Computed values

Calculations on CoIrNi$_{2}$ [P2/m] with r2SCAN meta-GGA yield a quadrupole coupling size (Ir) of 105 MHz and a highest NQR line (Ir) of 54.0 MHz.
With r2SCAN meta-GGA, we obtain for GaIr$_{2}$MgSc$_{4}$ [R$\bar{3}$m] a quadrupole coupling size (Ir) of 22.7 MHz and a highest NQR line (Ir) of 11.4 MHz.
Calculations on CaIrZn$_{11}$ [C2/m] with r2SCAN meta-GGA yield a quadrupole coupling size (Ir) of 34.1 MHz and a highest NQR line (Ir) of 17.7 MHz.
Calculations on AuHf$_{2}$Ir$_{2}$ [P4/mbm] with r2SCAN meta-GGA yield a quadrupole coupling size (Ir) of 179 MHz, a highest NQR line (Ir) of 91.5 MHz, a field gradient Vzz (Au) of 27.1 ×10²¹ V/m², a field gradient's asymmetry (Au) of 0.00, a quadrupole coupling size (Au) of 358 MHz and a highest NQR line (Au) of 179 MHz.
With r2SCAN+rVV10, we obtain for C14H10Au2CuN6 [P21/c] a quadrupole coupling size (Au) of 1234 MHz and a highest NQR line (Au) of 617 MHz.
With r2SCAN meta-GGA, we obtain for Au$_{2}$SnSr$_{2}$ [Immm] a quadrupole coupling size (Au) of 493 MHz and a highest NQR line (Au) of 247 MHz.
With r2SCAN meta-GGA, we obtain for Hf$_{4}$Ir$_{3}$Ru [I4/mmm] a quadrupole coupling size (Ru) of 8.25 MHz and a highest NQR line (Ru) of 2.48 MHz.
Calculations on GaIrPdZr [I$\bar{4}$m2] with r2SCAN meta-GGA yield a quadrupole coupling size (Ir) of 250 MHz, a highest NQR line (Ir) of 125 MHz, a field gradient Vzz (Pd) of -0.73 ×10²¹ V/m², a quadrupole coupling size (Pd) of 11.6 MHz and a highest NQR line (Pd) of 3.48 MHz.